{"compound": "alpha-quartz SiO2", "space_group": "P3221", "system": "Sb on Si's site, charge +1", "method": "r²SCAN", "Bader charge of O (mean over 4 atoms 1.9 Å from the defect's centre) [e]": -1.36, "Bader charge of Si (mean over 4 atoms 3.2 Å from the defect's centre) [e]": 3.23, "Bader charge of O (one atom 3.4 Å from the defect's centre) [e]": -1.61, "Bader charge of O (mean over 5 atoms 3.5 Å from the defect's centre) [e]": -1.62, "Bader charge of O (one atom 4.0 Å from the defect's centre) [e]": -1.61}
{"compound": "amorphous Al2O3 with 7.2 OH per nm²", "system": "surface O atom (bonded to 2 Al; 4.9 Å below the adsorbate-free surface's top heavy atom) beside reacted Hf(NEtMe)4 (turned into C12H33HfN4 (with H from the slab, on O)), coverage 0.45 per nm²", "method": "r2SCAN on r2SCAN+rVV10 geometries", "remark": "one small patch, and a learned potential made the glass; the surface is metastable, as it has a lower form; other products may be lower", "Bader charge of O (ground state) [e]": -1.64, "Bader charge of O (with the core hole, counting its charge) [e]": -0.91}
{"compound": "baddeleyite-type hafnium oxide", "system": "substitutional Te impurity at the O site (Te_O), defect charge 0, O site with CN = 3, host d(O–Hf) = 2.04–2.14 Å", "method": "r²SCAN", "Bader charge of O (mean over 3 atoms 3.0 Å from the defect's centre) [e]": -1.34, "Bader charge of O (one atom 3.1 Å from the defect's centre) [e]": -1.30, "Bader charge of O (one atom 3.2 Å from the defect's centre) [e]": -1.30, "Bader charge of Hf (one atom 3.2 Å from the defect's centre) [e]": 2.65, "Bader charge of Hf (one atom 3.4 Å from the defect's centre) [e]": 2.65, "Bader charge of O (one atom 3.8 Å from the defect's centre) [e]": -1.34}